Computed values

According to r2SCAN meta-GGA, Zn4Cd3HgTe8 [R3m] has a harmonic mean of the directional hole effective masses of 0.191 m₀.